First-principles data

Crystal & System & Functional & Remark & Result \\
\hline
Cl_O in amorphous In-Ga-Zn-O (In:Ga:Zn = 3:2:1) & O site with Ga, Zn and In neighbors at 1.82, 1.88 and 2.14 Å in the pristine host, Fermi level at the CBM, relative to ½Cl2 and ½O2 & DD-PBE0 & a learned potential made the glass; not checked against measurements; one site in one model & formation energy at charge +1 2.42 eV; formation energy at charge -1 3.70 eV \\
CH2C(O)CCO/Ir(211) adsorption system & - & r2SCAN+rVV10//rev-vdW-DF2 & the same calculation in rev-vdW-DF2 missed its lab check & reaction energy to form it from the gases CH4, H2O and H2 4.92 eV \\
chlorine interstitial (Cl_i) in amorphous In-Ga oxide with In:Ga = 3:1 & for EF at the CB minimum and ½Cl2 as the reservoir, at the position where Cl settles at charge -1 as chloride, with bond distances to In of 2.54, 2.60 and 2.90 Å & DD-PBE0 & a learned potential made the glass; not checked against measurements; one site in one model & formation energy at charge -1 0.04 eV \\
SiH adsorbed on Ni/Si-terminated NiSi(010) (axes b < a < c) & - & optB88-vdW//rev-vdW-DF2 & the same calculation in rev-vdW-DF2 missed its lab check & E_form using SiH4 gas and H2 gas as references -0.73 eV \\